Calculated properties

amorphous ternary oxide containing gallium and zinc in a mole ratio of 5 to 1, O atom (bonded to 2 Ga and 1 Zn; 2.69 Å from the defect) at an O vacancy with one H 2.2 Å away (charge -1; as H on metal; the missing O was bonded to 2 Ga and 1 Zn; the metals nearest to the vacant site are Ga at 1.4 Å, Ga at 1.6 Å, Zn at 2.4 Å, Ga at 2.7 Å and Zn at 3.1 Å) by HSE06 on r²SCAN geometries (remark: such values missed their lab check; a learned potential made the glass; metals trap two of the electrons) => ¹⁷O quadrupole coupling constant (C_Q) 5.69 MHz
OH/H-terminated Si0.5Ge0.5(100) (OH on Si and H on Ge of each dimer, alternating sides along the row), surface Ge atom (bonded to H and 2 Ge, and to Cl of the adsorbate; 1.6 Å below the adsorbate-free surface's top heavy atom) beside reacted Cl2 (split into Cl (on Ge) and Cl (on Si)), adsorbate coverage of 0.82 per nm² by PBEsol ΔSCF on r²SCAN+rVV10 geometries (remark: one random arrangement of the alloy; a 3p hole stands in for the 3d one; other products may be lower) => BE(Ge 3d5/2) relative to E_vac of the surface prior to adsorption (single-line experimental calibration) 34.17 eV, ΔBE(Ge 3d5/2) vs. the substrate peak 0.80 eV
parallel-plate capacitor of wurtzite-type AlN(0001) with both Pt(111) plates grounded, 8 cation planes thick, fcc Pt strained to fit the film, abrupt single-domain model, with 2/3 N added for each outermost cation at its top interface, polarized toward the top interface by TASK on r²SCAN+rVV10 geometries (remark: not checked against measurements; an electrode reconstructed) => out-of-plane electric field in the film (negative when opposite to the polarization) -1.5 MV/cm
vitreous Al2SiO5, one Ne atom by r²SCAN+rVV10 (remark: not checked against measurements; a learned potential made the glass; in some cells counted from a lower form of the glass) => 5-cell median of the bottleneck energy on the easiest diffusion path through the glass, relative to the most stable site 1.62 eV, diffusion activation barrier E_D with zero-point vibrational energy (deepest well to the highest point on the easiest path through the amorphous matrix, median for 5 cells) 1.63 eV
conversion of surface-bound CH3CH(CH3)OH to surface-bound CH3CH(CH3)O and one H adatom on Mo(110) with acac preadsorbed at an areal density of 2.3 nm⁻², 1.75 nm² cell, acac: acetylacetonate by harmonic transition-state theory on optB88-vdW//rev-vdW-DF2 (remark: the same calculation in rev-vdW-DF2 missed its lab check on clean surfaces' barriers; the layer has a lower arrangement that the search missed; any barrier to entering the layer is left out; may be too fast, as any rise to the separated fragments isn't counted) => log10 of the probability of reaction per impinging gas molecule at 300 °C, provided the layer does not block it -0.1
HfS2 in space group P-3m1 doped to 6.2×10²⁰ cm⁻³ with Ta on the Hf sublattice (4.17% of sites), no SOC, bulk layered, periodic neutral dopants at the undoped r2SCAN+rVV10 lattice constants, -3m site by LAK on r²SCAN+rVV10 geometries (remark: not checked against measurements; another form is close in energy, and other methods may prefer it) => magnetic moment per dopant atom 1 μ_B, spin magnetic moment at the Ta site 0.48 μ_B, magnetic moment μ_NN on the neighbors of Ta -0.01 μ_B
Ni(iPr-amd)2 adsorbed on Al/Ni-terminated NiAl(110) precovered with 3.0 C2H5 per nm², 1.64 nm² cell, iPr-amd: N,N'-diisopropylacetamidinate by r²SCAN+rVV10//rev-vdW-DF2 (remark: the same calculation in rev-vdW-DF2 missed its lab check on clean surfaces) => E_ads (negative if bound) -1.42 eV, change in adsorbate binding energy from the clean surface (positive = weakened, negative = strengthened) 0.81 eV
isolated Ru adatom at the A-type step (square microfacet) of Ru(0001), with every third edge site occupied by Mn by transition-state theory on r²SCAN+rVV10 with PBEsol's prefactor (remark: this method missed its lab check on barriers; the added element's arrangement is assumed) => single-path rate of terrace migration by hopping at 25 °C 200 s⁻¹, single-path rate of terrace migration by hopping at 100 °C 23000 s⁻¹, single-path rate of terrace migration by hopping at 250 °C 5.1e+06 s⁻¹, single-path rate of terrace migration by hopping at 400 °C 1e+08 s⁻¹
Al(iPr-amd)(CH3)2 adsorbed on Co(0001), iPr-amd: N,N'-diisopropylacetamidinate by r²SCAN+rVV10//rev-vdW-DF2 (remark: the same calculation in rev-vdW-DF2 missed its lab check on binding energies; some starts fell apart, so it may be short-lived) => ΔG_ads (harmonic approximation, 200 °C, 10 Pa) 0.12 eV, ΔG_ads (harmonic approximation, 300 °C, 10 Pa) 0.42 eV, ΔG_ads (harmonic approximation, 400 °C, 10 Pa) 0.71 eV
monolayer AgScP2Se6 in the CuInP2S6 structure, relaxed from a polar starting point, upward polarization by DFT-PBEsol (remark: not checked against measurements; it has no polar well) => lattice parameter a 6.397 angstrom, thickness t between the top and bottom planes of atoms 3.51 angstrom, electrostatic potential offset of the upper vacuum from the lower vacuum 0.000 V
bare Si(111), with adatoms and rest atoms (2×2), surface Si atom (bonded to 3 Si, and to N of the adsorbate; 1.1 Å below the adsorbate-free surface's top heavy atom) beside intact adsorbed pyridine, coverage 0.65 per nm² by r²SCAN ΔSCF on r²SCAN+rVV10 geometries (remark: the real surface's full reconstruction is left out) => BE(Si 2p3/2) relative to E_vac of the surface prior to adsorption (single-line experimental calibration) 104.82 eV, ΔBE(Si 2p3/2) vs. the substrate peak 0.74 eV, initial-state contribution to the substrate-referenced silicon 2p3/2 binding-energy shift 0.52 eV, final-state contribution to the Si 2p3/2 core-level shift relative to the substrate peak 0.22 eV
gaseous Cu(nacnac)(OH2), name: aqua(N,N'-dimethyl-2,4-pentanediiminato)copper by binary-encounter-Bethe (BEB) theory on Hartree-Fock orbitals with an ωB97M-V threshold (remark: not checked against measurements) => Maxwellian electron-impact ionization rate coefficient at T_e = 2 eV 1.7e-15 m³/s, Maxwellian electron-impact ionization rate coefficient at T_e = 3 eV 8.1e-15 m³/s, Maxwellian electron-impact ionization rate coefficient at T_e = 5 eV 3.9e-14 m³/s, Maxwellian electron-impact ionization rate coefficient at T_e = 10 eV 1.8e-13 m³/s
shorted FeCAP made of (001)-oriented Pca21 ZrO2 and Rh(111) electrodes, MFM stack with abrupt interfaces, single-domain FE of 8 cation layers, FCC rhodium strained to the FE lattice, P counted from nonpolar cubic fluorite by LDA on r²SCAN+rVV10 geometries (remark: the same calculation in HSE06 missed its lab check) => hole SBH at the interface on the head side of the polarization vector 1.55 eV
shorted FeCAP made of (001)-oriented Pca21 Hf0.5Zr0.5O2 and W(110) electrodes, 8 cation planes thick, ordered alloy, bcc W strained to fit the film, abrupt single-domain model, polarization counted from cubic fluorite, with Sc in place of all the outermost cations and 1/2 O removed for each outermost cation at its top interface, at the bottom electrode by PBEsol on r²SCAN+rVV10 geometries (remark: the same calculation in r2SCAN+rVV10 missed its lab check; includes any change in the interface's bonding) => Δφ_Bn on switching P from pointing toward the electrode to pointing away from it -0.58 eV
gas-phase oxidative addition of CH4 to Co(CO)3 to form CoH(CH3)(CO)3 by r²SCAN-D4//ωB97X-D3(BJ) (remark: the same calculation in ωB97M-V missed its lab check on transition metals' reaction enthalpies; a species has a lower, rearranged form) => enthalpy change of the reaction at 298 K 61.6 kJ mol⁻¹
surface-fluorinated monoclinic ZrO2(-111) (F coverage: 18.0 atoms/nm²), ligand transfer F* + SiHCl(CH3)2 → H* + SiFCl(CH3)2, which hands H to a top Zr atom (originally bonded to 5 F and 3 O), 1.33 nm² surface cell by RPBE//r²SCAN+rVV10 (remark: not checked against measurements; the starting site has a lower form; the surface is metastable, as it has a lower form) => energy of adsorption before the reaction step (negative if bound) 0.42 eV, final-state energy before desorption, relative to the separated reactants 1.04 eV, reaction energy from the separated reactants to the separated products, in the surface's lowest form found 0.04 eV